Simulation summary

Crystal & Symmetry & Theory & Remark & Magnetic moment per atom [μB/atom] \\
\hline
metaarsenic acid & P2$_1$/c & HSE06 & - & 0.0 \\
PdSeS & P2$_1$2$_1$2$_1$ & r2SCAN+rVV10 & - & 0.0 \\
Sc$_2$SnTe$_4$ & C2/m & r²SCAN & - & 0.0 \\
BaPr$_2$NiO$_5$ & Immm & r2SCAN+U & 4f moments left out & 0.0 \\
AgZn$_2$GaS$_4$ & I-4 & r2SCAN+rVV10 & - & 0.0 \\
Ta$_2$Se & P4/nmm & r2SCAN+rVV10 & - & 0.0 \\
SrPd6Sn4 & P-6m2 & r2SCAN+rVV10 & - & 0.0 \\
Ni$_3$GeS & Pmc2$_1$ & PBEsol & - & 0.0 \\
Pt$_7$Cu$_5$ & C2/m & r2SCAN+rVV10 & - & 0.0 \\
Sr$_6$CdHf(BO$_3$)$_6$ & R-3 & HSE06 & - & 0.0 \\
Pd$_3$Ag$_8$ & C2/m & r²SCAN & - & 0.0 \\
magnesium tantalate & P4$_2$/mnm & HSE06 & - & 0.0 \\
ScAg$_2$In$_4$ & I4/mmm & r²SCAN & - & 0.0 \\
Ti$_4$CNS$_2$ & P-3m1 & r²SCAN & - & 0.0 \\
Sr$_3$(BO$_3$)P & P6$_3$/mmc & r2SCAN+rVV10 & - & 0.0 \\
Bi$_2$Si$_3$O$_9$ & P6$_3$/m & HSE06 & - & 0.0 \\
Mg$_2$Ga$_2$S$_5$ & P-3m1 & vdW-DF3-opt2 & - & 0.0 \\
Sr$_3$Ir$_4$Ga$_4$ & I-43m & r²SCAN & - & 0.0 \\
Ba$_3$Hf$_2$O$_7$ & I4/mmm & B3LYP & - & 0.0 \\
NiZnAl$_4$ & I4$_1$/amd & r²SCAN & - & 0.0 \\
Pd$_3$Bi$_2$S$_2$ & I2$_1$3 & r2SCAN+rVV10 & - & 0.0 \\
InAlSe3 & P61 & r2SCAN+rVV10 & - & 0.0 \\
beta-Zr & Im-3m & r²SCAN & - & 0.0 \\
tetragonal barium titanate & P4mm & r2SCAN+rVV10 & - & 0.0 \\